Simulation summary

Task: estimate the HSE06 result for a C vacancy with N in place of Si beside it near the interface of SiO2 on the polar faces of 4H-SiC (d = 3.8 Å into 4H-SiC, interface 1: SiO₂/Si-face 4H-SiC(0001)) (remark: one site in one model; shallow levels aren't counted; the defect moves or rebonds away from this site; includes a wider rearrangement of the stack; a broken-symmetry spin state).
Answer: lowest-formation-energy charge state with the Fermi level at the valence band edge of 4H-SiC 0.00 e and stable charge state at the CBM of 4H-SiC -3 e